the reaction CH2CH* → C2H2* + H* on Si-terminated C49-TiSi2(021) (axes a < c < b) by rev-vdW-DF2 (remark: not checked against measurements) => reaction energy (each species adsorbed separately) 0.15 eV